formula & space group & functional & result \\
\hline
AlGaCu2La & I-4m2, No. 119 & r2SCAN & EFG tensor eigenvalue Vzz for Al -1.88 ×10²¹ V/m²; electric field gradient asymmetry η at the aluminum nucleus 0.00; Al NQCC (absolute value) 6.66 MHz; maximum aluminum nuclear quadrupole resonance (NQR) frequency 2.00 MHz \\
K2LaNb5O15 & P4/mbm & HSE06 & theoretical bandgap energy 3.34 eV \\
Al4RhLa & Pmma, No. 51 & r2SCAN & mean atoms-in-molecules (AIM) charge on La 1.27 e; mean atoms-in-molecules (AIM) charge on Rh -4.45 e; mean atoms-in-molecules (AIM) charge on Al 0.80 e \\
CuZr4Sb7 & P4bm, No. 100 & r2SCAN & average atomic basin volume of zirconium from Bader analysis 15.6 Å³; average atomic basin volume of copper from Bader analysis 15.9 Å³; average atomic basin volume of antimony from Bader analysis 28.3 Å³ \\
NiCaBN & P4/nmm, No. 129 & r2SCAN & EFG tensor eigenvalue Vzz for N -1.78 ×10²¹ V/m²; electric field gradient asymmetry η at the nitrogen nucleus 0.00; N NQCC (absolute value) 0.877 MHz; maximum nitrogen nuclear quadrupole resonance (NQR) frequency 0.658 MHz \\
Ag2SrSiSe4 & I222, No. 23 & r2SCAN+rVV10 & electron DOS mass mde 0.24 mₑ; conduction-band effective DOS at 300 K 2.9e+18 per cm³; energy separation to the next conduction band 1.50 eV; hole mass 0.35 mₑ; mdh* 0.37 mₑ; NV (300 K) 5.6e+18 per cm³ \\
CeRaBr4 & C2/c, No. 15 & HSE06 & theoretical bandgap energy 0.93 eV \\
TiCrB & C2/m & r2SCAN & density of electronic states at εF 0.56 per eV per atom \\
Zn2AgMn & P4/mmm, No. 123 & r2SCAN & nearest-neighbour Mn–Zn distance 2.70 Å; nearest-neighbour Ag–Zn distance 2.77 Å \\
Ca2Rh4GeSb3 & P-4m2 & r2SCAN & Ca 3d partial density of states at the Fermi level per eV per Ca atom 0.35; Rh 4d partial density of states at the Fermi level per eV per Rh atom 0.51; Ge 4s partial density of states at the Fermi level per eV per Ge atom 0.035; Ge 4p partial density of states at the Fermi level per eV per Ge atom 0.37; Sb 5s partial density of states at the Fermi level per eV per Sb atom 0.023; Sb 5p partial density of states at the Fermi level per eV per Sb atom 0.37 \\
CsZnVP6O18 & P1 & r2SCAN+U & bulk modulus B 42 GPa \\
C7H7CuINO & P212121, No. 19 & r2SCAN+rVV10 & electron effective mass along [100] 5.5 mₑ; effective electron mass in the b direction 13 mₑ; electron effective mass along the c axis 34 mₑ \\
Al3Pt2Ca2 & C2/m, No. 12 & r2SCAN & EFG tensor eigenvalue Vzz for Ca -3.99 ×10²¹ V/m²; electric field gradient asymmetry η at the calcium nucleus 0.44; Ca NQCC (absolute value) 3.94 MHz; maximum calcium nuclear quadrupole resonance (NQR) frequency 0.827 MHz \\
AsPoBr & P3m1, No. 156 & r2SCAN+rVV10 & electron DOS mass mde 0.18 mₑ; conduction-band effective DOS at 300 K 1.9e+18 per cm³; energy separation to the next conduction band 0.92 eV; hole mass 0.24 mₑ; mdh* 0.43 mₑ; NV (300 K) 7.2e+18 per cm³ \\
MgPtO3 & R3c & r2SCAN & Pt 5d electron count per atom (filled states) 7.7; platinum 5d band centre (filled states only, valence band top at zero) -3.63 eV; O 2p electron count per atom (filled states) 5.1; oxygen 2p band centre (filled states only, valence band top at zero) -3.55 eV \\
Zn6MgLa2 & P-3m1, No. 164 & r2SCAN & lightness in the CIE L*a*b* color space 84; colour parameter a* 0.00; CIE b* 0.00; colour coordinate C* (CIELAB) 0.00 \\